Calculated properties

| formula | system | method | remark | lower limit of the common logarithm of the Cu(111)-to-SiOCH uptake-rate ratio at 250 °C | upper limit of the common logarithm of the uptake rate on Cu(111) divided by that on SiOCH, 250 °C |
|---|---|---|---|---|---|
| bare Cu(111) versus methylated amorphous SiO2 (a model of SiOCH), with 2.8 Si-CH3 and 1.4 OH per nm² | initial uptake of TaCl5 after the inhibitor butanethiol (100 Pa; a layer with a one-molecule gap in each cell wherever it stays), precursor pressure at the surface 10 Pa | transition-state theory on r²SCAN+rVV10 (no better than guessing on published processes) | this method missed its lab check on sticking probabilities; first steps on ideal surfaces, not a film's selectivity; one patch of a glass that a learned potential made; the limits are for a further step that takes 1 s or no time; the slab may have a lower form; this approach missed its lab check on selectivity | -18.0 | -5.6 |